Simulation summary

HSE06 with spin-orbit coupling run on I2S2Ta (C2/m) finished: HSE06 direct–fundamental gap difference including SOC = 0.13 eV, decrease in the HSE06 bandgap on including SOC = 0.05 eV
HSE06 with spin-orbit coupling run on Br4Cl2InTl (C2) finished: HSE06 direct–fundamental gap difference including SOC = 0.13 eV, decrease in the HSE06 bandgap on including SOC = 0.07 eV